Computed values

Formula & Symmetry & System & Theory & Remark & Result \\
\hline
β-MoNi$_{4}$ & - & - & LDA (VWN) & - & density of states within about 0.4 eV of the Fermi level 1.050 states/eV per atom \\
Ni$_{2}$AuCu & C2/m & - & HISS & doubtful & density of states within about 0.4 eV of the Fermi level 0.203 states/eV per atom \\
GeTe & P3m1 & - & vdW-DF3-opt2 & - & density of states within about 0.4 eV of the Fermi level 0.140 states/eV per atom \\
Ba3FeBi2O9 & P-3m1 & at 3 GPa & r2SCAN meta-GGA & - & density of states within about 0.4 eV of the Fermi level 0.080 states/eV per atom; spin polarisation near the Fermi level -22.67 %; largest spin moment on one atom 3.855 μB \\
Cr$_{2}$RuIr$_{5}$ & I4/mmm & - & r2SCAN meta-GGA & doubtful & density of states within about 0.4 eV of the Fermi level 0.732 states/eV per atom; spin polarisation near the Fermi level 25.45 %; highest zone-centre vibration of the computed cell 232.1 cm⁻¹; largest spin moment on one atom 2.425 μB \\
GaAs$_{2}$ & Pa$\bar{3}$ & - & DFT-LDA & doubtful & density of states within about 0.4 eV of the Fermi level 0.532 states/eV per atom \\
ZrMoN2 & P312 & - & r²SCAN-L & - & density of states within about 0.4 eV of the Fermi level 0.342 states/eV per atom \\
ZrTiPbO2 & Cmcm & - & DFT (PBEsol) & - & density of states within about 0.4 eV of the Fermi level 0.612 states/eV per atom; spin polarisation near the Fermi level 24.74 %; largest spin moment on one atom 0.433 μB \\